Simulation summary

With PBEsol, we obtain for P substituting for Ru at the Σ3 (112)[1-10] symmetric tilt grain boundary in CsCl-type RuAl (1.15 solute atoms per nm²) (remark: not checked against measurements) an E_seg (best site, relative to the matching site in bulk RuAl, negative if bound) of -1.07 eV.